With r2SCAN, we obtain for La3Fe5O12 garnet a bulk modulus of 151 GPa. Calculations on ZnSnAsP (Cc) with r2SCAN yield an energy of formation of -0.27 eV per atom. Calculations on Ti3AsN (Cmcm) with r2SCAN yield a shear modulus of 104 GPa and a Young's modulus of 263 GPa. With r2SCAN, we obtain for MgPd8Sb2 (Immm) a shear modulus of 46 GPa and a Young's modulus of 125 GPa.